Simulation summary

monoclinic Ag7Cu6Al in Pm, neutral vacant silver site (next to 8 Ag, 2 Al and 2 Cu), supercell size: 28 atoms | DFT (PBEsol) | density of states within about 0.4 eV of the Fermi level: 0.302 states/eV per atom
O3-NaCoO2 in R-3m, (11-20) surface, 7.2 Å film | DFT (PBEsol) | mean distance to the nearest neighbour: 1.977 Å | distance between the film's outermost nuclei: 6.454 Å | shortest distance between two atoms: 1.827 Å
orthorhombic Ti2N2O in Cmc2_1, neutral vacant oxygen site, relative to the pure elements, supercell of 30 atoms | r2SCAN meta-GGA (remark: doubtful: it includes the strain energy of another functional's geometry) | formation energy: 6.37 eV
ZrSnTe4, nanosheet | DFT-LDA | work function: 5.39 eV
ThPd2H2 in P6/mmm, (11-20) surface, 4.6 Å film | DFT (PBEsol) | surface energy: 1.12 J/m²
monoclinic ordered Ge0.5Si0.5O2 in P2_1, neutral germanium on the silicon site, supercell size: 24 atoms | DFT-LDA | mean outward shift of the defect site's first shell of neighbours: 0.119 Å | largest shift of a host atom: 0.150 Å
hexagonal Zr3C2N in P6_322, (10-10)-oriented surface, film thickness 4.9 Å | PET-OMat-S (machine-learned potential) | surface energy: 2.36 J/m²
TiCl3, lead-for-titanium substitution in a sheet, 12.5% Pb doping | DFT (PBE) | density of states within about 0.4 eV of the Fermi level: 0.581 states/eV per atom | spin polarisation near the Fermi level: 94.04 % | net spin moment of the cell: 6 μB | largest spin moment on one atom: 0.724 μB